DFT results

PBEsol on r²SCAN+rVV10 geometries run on freestanding ZrO2 membrane with (001) faces and 6 cation layers, derived from the polar oIII polymorph (Pca2_1), polar axis c, with 1 × (F⁻ added on the positive face and H⁺ added on the negative face) per 27 Å² cell (remark: not checked against measurements; rough, as the bare film leaves this phase) finished: total-energy change per pair of compensating surface charges, relative to the bare film, with HF consumed (negative if favored) = -0.988 eV
one-shot HSE06 on r²SCAN+rVV10 orbitals and geometries run on antipolar o-Hf0.5Zr0.5O2 (100) film (Pbca, freestanding, 6 cation layers thick), indexed on a 10.0 × 5.2 × 5.1 Å cell, Hf and Zr in alternate planes, with 1 × (O replaced by 2 F) on each face per 27 Å² cell (remark: not checked against measurements; the bare film is only metastable) finished: energy of the exchange reaction between the bare film and HF, evolving H2O, per O replaced by 2 F (negative if exothermic) = -2.461 eV, IP − IP_bare (each from the bulk valence band edge and averaged over both faces) = 1.18 eV
LDA on r²SCAN+rVV10 geometries run on freestanding HfO2 membrane with (101) faces and 8 cation layers, derived from the polar oIII polymorph (Pca2_1), polar axis c, with 1 × (O replaced by 2 Cl) on each face per 36 Å² cell (remark: not checked against measurements; includes the effect of the field from its faces' net charge; the bare film is only metastable; it may have no barrier to the lower form; only metastable) finished: energy of the exchange reaction between the bare film and HCl, evolving H2O, per O replaced by 2 Cl (negative if exothermic) = -2.717 eV